First-principles data

With PBE+U, we obtain for Na2LiGdGa8 [P6/mmm] a largest spin moment on one atom of 6.930 μB.
Calculations on Li6CSe [P-6m2] (at p = 12 GPa) with DFT-PBEsol yield a lattice constant a of 3.789 Å, a lattice constant c of 6.770 Å, a density of 2.617 g/cm³ and a mean distance to the nearest neighbour of 2.052 Å.